KNa2P (Pmmn), ε_biax = +1.5% in the (001) plane
functional: WC
lowest q = 0 optical phonon frequency ν_opt (minus sign if imaginary): 36.17 1/cm